Simulation summary

tetragonal Na<sub>2</sub>CdCl<sub>2</sub>Br<sub>2</sub> [#139] by SOGGA (remark: without LO-TO splitting) → highest Γ-point phonon frequency 276 cm^-1